crystal  method  remark  stretching force constant between nitrogen and each of its 4 nearest indium atoms [eV/Å²]
w-InN  GGA-PBEsol  the host's gap nearly or wholly closes in this functional  6.8